First-principles data

| Formula | System | Method | Remark | Result |
|---|---|---|---|---|
| interstitial H in amorphous In-Ga oxide (In:Ga = 1:1) | 180-atom sample no. 6 | HSE06 + transition-state theory with r2SCAN prefactors | a learned potential made the glass; the activation energy is too high, to judge by measurements | lg(D$_{0}$ / cm² s⁻¹), charge state +1, Arrhenius fit over 100–400 °C -1.4 |
| low-density a-InGaZnO$_{4}$ (5.24 g/cm³) with interstitial H | simulation cell of 168 atoms, sample ID 6 | HISS + transition-state theory with r2SCAN prefactors | a learned potential made the glass; the activation energy is too high, to judge by measurements | lg(D$_{0}$ / cm² s⁻¹), charge state +1, Arrhenius fit over 100–400 °C -1.5 |
| an O vacancy in amorphous Ga2O3 | 180-atom sample no. 5 | HSE06 (relaxed in HSE06) + transition-state theory with r2SCAN prefactors | a learned potential made the glass; not checked against measurements | lg(D$_{0}$ / cm² s⁻¹), charge state +2, Arrhenius fit over 100–400 °C -0.1 |
| H_i in a-In-Ga-O (In:Ga = 1:2) | simulation cell of 180 atoms, sample ID 6 | HISS + transition-state theory with r2SCAN prefactors | a learned potential made the glass; the activation energy is too high, to judge by measurements | lg(D$_{0}$ / cm² s⁻¹), charge state +1, Arrhenius fit over 100–400 °C -2.0 |
| interstitial H in amorphous In-Ga-Zn oxide (In:Ga:Zn = 3:1:1) | 168-atom sample no. 8 | HSE06 (relaxed in HSE06) + transition-state theory with r2SCAN prefactors | a learned potential made the glass; the activation energy is too high, to judge by measurements | lg(D$_{0}$ / cm² s⁻¹), charge state +1, Arrhenius fit over 100–400 °C -0.3 |